Simulation summary

DFT (r2SCAN) predicts that hydrogen interstitial (H_i) in a-In-Ga-Zn-O with In:Ga:Zn = 2:1:3 (charge +1, as a hydroxyl whose O is bonded to Zn at 2.01 Å, Zn at 2.06 Å, In at 2.14 Å, with the next O 1.66 Å from H) (remark: a learned potential made the glass; this method's wavenumbers just missed their lab check) has a harmonic wavenumber of the O–H stretching mode of 2998 cm-1, a R_O-H of 1.002 Å and a Bader charge of the hydrogen atom of 0.63 e. HSE06 (relaxed in HSE06) predicts that F_i in a-Ga-Zn-O (Ga:Zn = 5:1) (at a site where it rests at charge -1 as a fluoride ion, with F bonded to Ga at 1.95 Å, Ga at 2.09 Å, Fermi level at the conduction band minimum, against ½F2) (remark: a learned potential made the glass; not checked against measurements; one site in one model) has a formation energy in charge state -1 of -3.39 eV. r2SCAN molecular dynamics gives the As knock-on in GaAs (gallium arsenide) (space group F$\bar{4}$3m) (bonded to 4 Ga, 144-atom cell at 0 K, kicked along [0.32 -0.48 1], 26° from pointing at a bonded neighbour, on a line that passes 1.1 Å from the Ga atom 2.2 Å ahead) (remark: not checked against measurements) a stored defect energy after relaxation (17.2 eV PKA) of 5.30 eV. r2SCAN+rVV10 gives a top Mg atom (originally bonded to 5 Cl) carrying 1 acac (the surface has 1 Cl fewer) on MgCl$_2$(10$\bar{1}$4) facet (1.56 nm² cell) a Bader partial charge on the magnesium atom of 1.75 e, a total Bader charge on the ligands of -0.89 e, an outward shift of the Mg atom of 0.08 Å, a smallest bond length linking the magnesium atom to the surface of 2.41 Å and a number of surface atoms still bonded to the Mg atom of 4. B2GP-PLYP-D3(BJ)//ωB97X-D3(BJ) gives the gas-phase dissociation NClBr → NCl + Br (remark: not checked against measurements) a BDE at 0 K of 1.36 eV. r2SCAN+rVV10 gives zirconium-doped HfO$_2$, orthorhombic, space group Pbcn (No. 60), 50% cation-site doping (stress-free, one quasi-random Hf16Zr16O64 cell) a mean q$_B$(Zr) of 2.71 e, a mean q$_B$(Hf) of 2.74 e and a mean q$_B$(O) of -1.36 e. scalar-relativistic r2SCAN predicts that an isolated pair of neutral S and Cu atoms (lowest electronic state found, spin-unrestricted) has a ⟨S**2⟩ at r = 0.5 Å of 0.76, a ⟨S**2⟩ at r = 0.6 Å of 0.75, a ⟨S**2⟩ at r = 0.7 Å of 0.76, a ⟨S**2⟩ at r = 0.8 Å of 0.76, a ⟨S**2⟩ at r = 0.9 Å of 0.76 and a ⟨S**2⟩ at r = 1 Å of 0.76. r2SCAN+rVV10//rev-vdW-DF2 gives the reaction Ru(Cp)* → Ru(cyclo[CCHCHCHCH])* + H* on Ru(0001) precovered with 3.9 CN per nm² (1.02 nm² cell) (remark: this method puts whole depositions too far uphill) a reaction energy with each species adsorbed separately of 0.08 eV. BEEF-vdW on rescaled rev-vdW-DF2 geometries predicts that Si adsorbed on Al/Sc-terminated Al$_3$Sc(111) (1.1 Si atoms/nm², most stable site) (remark: the same calculation in rev-vdW-DF2 missed its lab check on pure metals) has an adsorption energy (Si taken from solid Si, negative if exothermic) of -0.30 eV. DFT (r2SCAN) gives C substituting for Si at the coincidence interface of tetragonal MoSi2(110) with β-Si3N4(0001) (substituting on the most open Si site, one solute atom per 0.53 nm², matched at 3:1 surface cells, rotated by 29.9°, Si3N4 strained by 3.1% and 2.8%) (remark: not checked against measurements; an idealized interface, with no sites tried inside the Si3N4; the solute relaxes over 1 Å off that site) a segregation energy relative to a substitutional site in bulk MoSi$_2$ (negative = favorable segregation) of -1.89 eV. ωB97M-V//ωB97X-D3(BJ) predicts that the Rh(C₂H₅)(PF₃)₂···Zn(C₂H₅)Cl product complex formed by gas-phase ligand exchange between RhCl(PF₃)₂ and Zn(C₂H₅)₂ (singlet state) (remark: not checked against measurements) has an enthalpy change from the free reactants at 298 K of -166.2 kJ/mol. r2SCAN+rVV10 predicts that CH$_3$ adsorbate on the (101) surface of α-cristobalite SiO$_2$ with a single silanol coverage of 4.9 per nm² (coverage 0.61 per nm², intact) has a distortion energy of the surface on adsorption of 0.04 eV, an adsorbate preparation energy of 0.01 eV, an adsorbate-surface interaction energy E$_{int}$ at the adsorbed geometry of -0.28 eV, a nonlocal correlation contribution to the adsorption energy (dispersion) of -0.08 eV, a ΔZPVE upon adsorption of 0.05 eV and a highest harmonic vibrational frequency of the adsorbate of 3281 cm-1. ωB97M-V/SMD//B3LYP-D4 with 12 explicit outer waters predicts that the aqueous equilibrium [Hf(OH)4(H2O)2] + C2F3O2⁻ + H⁺ ⇌ [Hf(C2F3O2)(OH)3(H2O)3] (ligand, in any protonation state: trifluoroacetate) (remark: not checked against measurements, and ωB97M-V/SMD's mean absolute error on binding constants is 1.8 log units) has a base-10 logarithm of the equilibrium constant at 25 °C of 7.1 and a ΔG°_rxn(25 °C) of -40.4 kJ/mol. transition-state theory on r2SCAN+rVV10 predicts that the reaction RuCp2 → Ru(C5H5)* + C5H5* (RuCp2 = bis(cyclopentadienyl)ruthenium) on a-Al$_2$O$_3$ with an OH site density of 7.2 sites/nm² (1.11 nm² cell, gas at 10 Pa) (remark: this method missed its lab check on sticking probabilities; a higher saddle may lie on the way; one patch of a glass that a learned potential made; the saddle covers only part of the step; the saddle may be that of another motion; the slab has a lower form; with estimated vibrations) has a log10 of the frequency factor for reaction of the adsorbed molecule in s⁻¹ at 250 °C of 11.8 and a log10 k$_{fwd}$ (k$_{fwd}$ in s⁻¹, adsorbed reactant) at 250 °C of -20.1. DFT (r2SCAN) gives an O vacancy occupied by a single H atom in amorphous In-Ga-Zn-O (In:Ga:Zn = 1:3:2) (charge 0, with H bonded to Ga at 1.69 Å, Ga at 1.73 Å, and 2.63 Å from the nearest O) (remark: a learned potential made the glass) a Bader charge of the hydrogen atom of -0.49 e. RPBE ΔSCF on r2SCAN+rVV10 geometries gives a surface Al atom (bonded to 6 Ru and 3 Al, and to S of the adsorbate; level with the adsorbate-free surface's top heavy atom) beside reacted COS (split into CO (on Ru) and S (on Al and Ru)) on bare RuAl(110) surface (coverage 1.00 per nm²) (remark: its lab check passed, but had no case like this; its calibration, in a metal, may not carry over; other products may be lower) an Al 2p3/2 BE (vs. E$_F$, one-point calibration to experiment) of 72.38 eV. DFT-PBEsol gives Be-doped, O-deficient tetragonal ZrO$_2$ (P42/nmc) with Be on 3.12% of cation sites and compensating vacancies on 1.56% of O sites (stress-free, one quasi-random Zr31BeO63 cell) (remark: the same calculation in r2SCAN+rVV10 missed its lab check; the cell is held, and may deform if free) a direction-averaged clamped-strain static permittivity of 46.4, a lowest principal clamped static permittivity ε^S of 20.9, an intermediate principal value of the clamped static dielectric tensor of 53.6 and a largest eigenvalue of the static dielectric tensor at fixed strain of 64.8. ωB97X-D3(BJ) predicts that gaseous Hdmae⁺ (doublet, cation of: 2-dimethylaminoethanol) has a distance between bonded oxygen and hydrogen atoms of 0.965 Å. r2SCAN-D4//PBE0-D3(BJ) predicts that gaseous MoO has an energy of the broken-symmetry triplet relative to the quintet of 43.8 kJ/mol and an energy of the broken-symmetry singlet relative to the quintet of 69.9 kJ/mol. HSE06 on r2SCAN geometries predicts that an O atom (bonded to 3 In at 2.06 to 2.11 Å) in amorphous mixed oxide of indium, gallium and zinc in the atomic proportions 10:1:1 (defect-free, quenched sample 2) (remark: such values missed their lab check; a learned potential made the glass) has a ¹⁷O C_Q of 6.44 MHz. hybrid DFT (HSE06) predicts that an O vacancy with added NH near the interface of amorphous Al2O3 on amorphous InGaZnO4 (6.4 Å into the amorphous InGaZnO4 from interface 1) (remark: one site in one model; the defect moves or rebonds away from this site; a lower structure may be missing; the passivant doesn't stay bonded at the defect; includes a wider rearrangement of the stack; not checked against measurements) has a binding energy relative to an isolated NH radical (positive if bound) with the Fermi level at the valence band maximum of amorphous InGaZnO$_4$ of 5.49 eV and a NH binding energy referenced to the isolated radical (Fermi level at the center of the amorphous InGaZnO$_4$ bandgap, positive if favorable) of 2.87 eV. DFT (r2SCAN) gives P in an interstitial position in beta-Si$_3$N$_4$ (space group P6$_3$/m) (in the lowest form on its migration path) (remark: not checked against measurements) a lowest principal value of the force dipole tensor at defect charge q = -1, Fermi level at the top of the valence band (positive when it dilates the crystal) of 5.6 eV, a middle eigenvalue of the elastic dipole tensor, charge state -1, E$_F$ at the valence band maximum (positive for lattice expansion) of 8.8 eV and a largest principal elastic dipole component, q = -1, Fermi level referenced to and set at the VBM (positive sign for lattice dilation) of 9.1 eV. r2SCAN+rVV10 predicts that HF on the chlorinated ($\bar{1}$11) surface of monoclinic HfO$_2$, carrying 2.3 terminal and 6.9 bridging Cl per nm² (coverage 0.76 per nm², intact) (remark: at best metastable, as a reacted form is lower in r2SCAN+rVV10) has an adsorbate net charge from Bader analysis of -0.05 e and an adsorption-induced vacuum level shift of 0.18 eV. r2SCAN + Landauer transport predicts that Ru(hcp)(0001) / a-TiN, about 5 Å, melt-quenched / Ru(hcp)(0001) (the lowest in energy of 3 small samples, listed from the bottom up, close-packed rows parallel) (remark: this method missed its lab check on sharp joins of pure metals; a learned potential made the glass; the film has reacted with the leads) has an area-normalized resistance of 2.34 fΩ m², an average reflection probability R of 79.8 % and a Landauer conductance per unit area of 0.3415 ×10¹⁵ S/m².